Computed values

Ni3Ag4 (I4/mmm) was studied in EAM (force field), where its atomic volume equals 15 Å3/atom.